Task: estimate the RPBE//rev-vdW-DF2 result for the decomposition of surface-bound CH<sub>2</sub>N to surface-bound CH<sub>2</sub> and nitrogen adatom on Ru(10-15).
Answer: E<sub>a</sub> from the adsorbed reactant 0.86 eV

Task: estimate the RPBE//rev-vdW-DF2 result for the reaction SiH2OC(CF3)(CHC(CF3)(O))* → hfac* + SiH2* on Ir(211) (hfac: hexafluoroacetylacetonate) (remark: a pose with a barely broken bond is lower).
Answer: E<sub>a</sub> from the adsorbed reactant 1.06 eV

Q: What does optB88-vdW//rev-vdW-DF2 give for the elementary step c-(CH(O)CHCHCHCHCH)* → C<sub>6</sub>H<sub>6</sub>* + O* over Rh(111) (remark: the same calculation in rev-vdW-DF2 missed its lab check)?
A: The E<sub>a</sub> from the adsorbed reactant is 0.68 eV.

Q: What does r2SCAN+rVV10//rev-vdW-DF2 give for the decomposition of surface-bound CH<sub>2</sub>NH<sub>2</sub> to surface-bound CH<sub>2</sub>NH and hydrogen adatom on Mo(321) (remark: the same calculation in rev-vdW-DF2 missed its lab check)?
A: The E<sub>a</sub> from the adsorbed reactant is 1.01 eV.

Q: What does optB88-vdW//rev-vdW-DF2 give for the reaction Mo((CH3)3CN)N* → Mo((CH3)3CN)* + N* on Mo/N-terminated β-Mo2N(001) (remark: the same calculation in rev-vdW-DF2 missed its lab check; the program warned about an electronic state)?
A: The E<sub>a</sub> from the adsorbed reactant is 1.06 eV.

Q: What does RPBE//rev-vdW-DF2 give for the decomposition of SiClOCH(CH<sub>3</sub>)<sub>2</sub>* into CH<sub>3</sub>CH(CH<sub>3</sub>)O* + SiCl* on the Si-terminated (021) facet of TiSi<sub>2</sub> in the C49 structure (cell axes a < c < b)?
A: The E<sub>a</sub> from the adsorbed reactant is 0.63 eV.